TiTaSnC [P-6m2]
functional: r²SCAN
N(EF) with SOC: 0.57 per eV per atom

Sc2S3 [R-3]
functional: r²SCAN
heat of formation: -2.17 eV atom⁻¹
expt.: Sc2S3 (Fddd): formation enthalpy -1171.5 kJ/mol (298 K)

Na3HoSi2O7 [P63/m]
functional: r²SCAN
remark: 4f levels left out
energy above the ground-state hull: 11 meV per atom
ρ: 3.83 g/cm3

CaPd3Si2 [Imma]
functional: r²SCAN
ε2^inter(0.5 eV): 57
ε2^inter(0.75 eV): 38
ε2^inter(1 eV): 24
ε2^inter(1.25 eV): 24
ε2^inter(1.5 eV): 18
ε2^inter(2 eV): 10

Li2CaZrF8 [I-4]
functional: r²SCAN
in-plane (ab) hole effective mass: 21 mₑ
c-axis hole mass mh,c: 4.9 mₑ

Hf4Mn3Ru [P4/mmm]
functional: r²SCAN
Hf–Mn nearest-neighbor distance: 2.68 angstrom
Hf–Ru nearest-neighbor distance: 2.79 angstrom

nitromagnesite (Mg(NO3)2·6H2O)
functional: HSE
calculated band gap Eg: 5.69 eV

Sr2EuV2O8 [R-3m]
functional: r²SCAN
electron band mass: 2.20 mₑ

InCr5Se8 [Cm]
functional: r²SCAN
∂Eg/∂p: -79.2 meV/GPa
calculated slope of Eg versus the natural logarithm of volume: 3.54 eV
calculated aV (lowest direct gap): 1.03 eV
normalized volume derivative of the magnetic moment, (V/M)(dM/dV): 0.39
bulk modulus under hydrostatic loading: 44.7 GPa

TlAgIrBr6 [P312]
functional: r²SCAN+rVV10
absolute local spin moment on Ir including SOC: 0.00 μ_B
total spin magnetic moment with spin-orbit coupling: 0.00 μB per formula unit

Li2TlBiBr6 [R-3]
functional: r²SCAN+rVV10 shifted to the HSE06 gap
refractive index perpendicular to the c axis at 589 nm: 2.15
index of refraction along c at a wavelength of 589 nm: 2.17

HoCu4Au [F-43m]
functional: r²SCAN
real part ε1 of the complex permittivity for 633 nm light: 4.5
imaginary relative permittivity (2nk) at 633 nm: 11

Li4Ba [P63/mmc]
functional: r²SCAN
C11: 20.8 GPa
C12: 6.7 GPa
C13: 7.3 GPa
C33: 18.6 GPa
C44: 4.1 GPa

Ca3Rh [P63/m]
functional: r²SCAN
average Ca Bader charge: 1.07 e
average Rh Bader charge: -3.22 e

K2CuH2F8 [P21/c]
functional: r²SCAN shifted to the HSE06 gap
static refractive index n(0): 1.59
optical dielectric constant: 2.53
refractive index at a wavelength of 589 nm: 1.66
long-wavelength birefringence: 0.060
birefringence Δn at 589 nm: 0.060
direct absorption onset at α = 1 μm⁻¹: 2.64 eV

Fr2NaPuCl6 [Fm-3m]
functional: r²SCAN+U
on-site magnetic moment m_Pu: 4.70 μ_B